First-principles data

Compound	Space group	Method	Result
Hf<sub>2</sub>LiIn	P4/mmm, no. 123	DFT-r2SCAN	density 10.11 g/cm³; mean distance to the nearest neighbour 2.901 Å; lattice constant a 3.367 Å; lattice constant c 6.936 Å; mean distance from the Li site to its 12 nearest neighbours 3.025 Å
Zn₂BeHgS₂Se₂	P2	DFT-HSE06	density 5.494 g/cm³; mean distance to the nearest neighbour 2.288 Å; lattice constant a 5.481 Å; lattice constant b 5.568 Å; lattice constant c 5.571 Å; β of the conventional cell 90.64 °
Hf3Ti6CN2	C2/m	DFT-r2SCAN	density 7.923 g/cm³; mean distance to the nearest neighbour 2.118 Å; lattice constant a 7.655 Å; lattice constant b 8.543 Å; lattice constant c 5.540 Å; β of the conventional cell 93.38 °
LaCu	Cmcm	DFT-r2SCAN	density 6.780 g/cm³; mean distance to the nearest neighbour 2.788 Å; lattice constant a 4.125 Å; lattice constant b 10.49 Å; lattice constant c 4.584 Å; mean distance from the La site to its 6 nearest neighbours 3.115 Å
Ti<sub>2</sub>NbGa	Fm-3m, no. 225	DFT-r2SCAN	density 6.573 g/cm³; mean distance to the nearest neighbour 2.768 Å; lattice constant a 6.391 Å; mean distance from the Ga site to its 8 nearest neighbours 2.768 Å
HfRh<sub>2</sub>Pt	P4/mmm, no. 123	DFT-r2SCAN	density 15.72 g/cm³; mean distance to the nearest neighbour 2.777 Å; lattice constant a 3.968 Å; lattice constant c 3.886 Å; mean distance from the Pt site to its 12 nearest neighbours 2.787 Å
RbCrTeS	Cm	DFT-HSE06	density 4.641 g/cm³; mean distance to the nearest neighbour 2.744 Å; lattice constant a 6.798 Å; lattice constant b 11.75 Å; lattice constant c 8.328 Å; β of the conventional cell 106.5 °
FeNi<sub>5</sub>	P4/mmm, no. 123	DFT-r2SCAN	density 9.002 g/cm³; mean distance to the nearest neighbour 2.463 Å; lattice constant a 2.477 Å; lattice constant c 10.50 Å; mean distance from the Fe site to its 12 nearest neighbours 2.496 Å